- La2FeSi4 (space group Amm2, #38): r2SCAN magnetic moment per atom 0.00 Bohr magnetons per atom